First-principles data

Compound & Space group & System & Theory & Remark & Result \\
\hline
Si adatom on Si/W-terminated W5Si3-type W5Si3(101) & - & surface reconstruction not considered & RPBE & the same calculation in r2SCAN missed its lab check on pure metals' adatoms; uses lower magnetic states in which it wasn't relaxed; another, rearranged cut of this plane is lower; this ideal face wouldn't be stable in equilibrium & diffusion barrier E$_{m}$ along [$\bar{1}$$\bar{1}$1] 1.52 eV; migration energy barrier transverse to [$\bar{1}$$\bar{1}$1] 1.73 eV \\
diffusion of the interstitial H in bulk CsCl-type NiAl & - & - & PBEsol & not checked against measurements & E$_{m}$ 0.56 eV \\
diffusion of the Ru self-interstitial along the coincidence interface of RuAl(110) with Ta-terminated WC-type TaN(0001) & - & 6:10 coincidence cell, rotation angle 24.7°, TaN strained by 1.6% and -0.5% & r²SCAN & this method missed its lab check; an idealized interface & diffusion barrier along [001] 1.21 eV; diffusion barrier along [1$\bar{1}$0] 1.21 eV; excess migration barrier over bulk for the easiest direction 1.14 eV; migration barrier in the easiest direction minus the bulk's, plus the segregation energy -0.17 eV \\
the Si adatom on Si-terminated CuAl2-type Ta2Si(211) & - & top atoms shifted to the lowest form found in the cut's own cell & PBEsol & the same calculation in r2SCAN missed its lab check on pure metals' adatoms; a lower path may exist; this form of the face wouldn't be stable in equilibrium & migration energy barrier transverse to [$\bar{1}$11] 1.78 eV \\
the Rh vacancy on fcc Rh(110) & - & in a larger cell of 160 sites, ideal cut & PBEsol & the same calculation in r2SCAN missed its lab check on pure metals' adatoms & diffusion barrier E$_{m}$ along [$\bar{1}$10] 1.26 eV; migration energy barrier transverse to [$\bar{1}$10] 1.63 eV \\
baddeleyite-type hafnium(IV) oxide & - & tungsten diffusing interstitially, path: the lowest for long-range travel along one line, charge +2 & r²SCAN & a change of spin could lower the barrier; a doubtful electronic state; not checked against measurements & migration energy 2.92 eV \\
HfN (hafnium(III) nitride) & Fm$\bar{3}$m & lithium diffusing by the vacancy mechanism, occupying the Hf lattice site, associated with a missing Hf atom & PBEsol on r2SCAN geometries & not checked against measurements; activation energies built on it missed their lab check & 3D migration barrier 3.75 eV; E$_{saddle}$,max (solute hops) − E$_{min}$ (solute–vacancy pair) 1.46 eV \\
vacancy on the Cu sublattice at the Al/Cu-terminated (20$\bar{1}$) facet of CuAl (C2/m) & - & ideal cut, cell with β = 125° & r²SCAN & this method missed its lab check on pure metals' adatoms; a lower path may exist; a lower form of the defect may exist; another, rearranged cut of this plane is lower; this ideal face wouldn't be stable in equilibrium & diffusion barrier E$_{m}$ along [0$\bar{1}$0] 1.34 eV; activation energy Q for [0$\bar{1}$0] diffusion, formation plus migration, at exact stoichiometry and 300 °C 1.63 eV; migration energy barrier transverse to [0$\bar{1}$0] 1.48 eV; diffusion activation energy normal to [0$\bar{1}$0], including the defect formation energy, for the stoichiometric crystal at 300 °C 1.77 eV \\
Ti2N & P42/mnm & Mo migration by the vacancy mechanism, on Ti's site, paired with a vacancy of Ti & r²SCAN & not checked against measurements; activation energies built on it missed their lab check & 3D migration barrier 3.26 eV; E$_{saddle}$,max (solute hops) − E$_{min}$ (solute–vacancy pair) 3.26 eV \\
bixbyite In2O3 & Ia-3 & S migration by the vacancy mechanism, path: the lowest for long-range travel, on O's site, paired with a vacancy of O, charge +2 & HSE06 & not checked against measurements & migration energy 2.42 eV \\
monoclinic gallium sesquioxide & - & diffusion of oxygen-site fluorine via oxygen vacancies, path: the lowest for long-range travel along one line, charge +1 & HSE06 & not checked against measurements & migration energy 3.49 eV \\
diffusion of the interstitial O in bulk CsCl-type IrAl & - & - & PBEsol & not checked against measurements & E$_{m}$ 0.29 eV \\